zinc-blende aluminium phosphide (#216)
functional: DFT (PBEsol)
aggregate compressional wave velocity V<sub>P</sub>: 7.933 km/s
polycrystalline shear wave velocity: 4.404 km/s
elastic Debye temperature θ<sub>D</sub>: 533.4 K
experiment: Debye temperature 687 K (300 K)

Al1 Mg4 Sb1 (#166)
functional: PET-MAD-S 1.6 (machine-learned potential)
elastic modulus C<sub>44</sub>: 28.94 GPa

HfNbS4 (P-3m1), Ta substituting for Nb, 1 in 4
functional: PBE+D3(BJ)
electronic DOS in a window of about ±0.4 eV centered on the Fermi energy: 0.339 states/eV per atom

N2 Ta1 V1 (#143)
functional: r2SCAN meta-GGA
a-axis lattice constant: 5.068 angstrom
lattice parameter c: 5.564 angstrom

Ge1 Hf1 O8 Sn2 (#35), neutral hafnium on the tin site (site 2 of 2), relative to the pure elements, supercell of 24 atoms
functional: MACE-MPA-0 (machine-learned potential)
defect formation energy: -5.41 eV

gallium(II) telluride, atomically thin sheet
functional: DFT (PBE)
a-axis lattice constant: 4.127 angstrom
distance between the outermost atomic planes: 5.026 angstrom

rock-salt YAs (Fm-3m), (001) surface, 5.8 Å film
functional: r2SCAN meta-GGA
E<sub>vac</sub> − E<sub>VBM</sub>: 4.04 eV

Hf1 S5 Se1 Sn2, atomically thin sheet
functional: DFT (PBEsol)
formation enthalpy: -0.75 eV atom⁻¹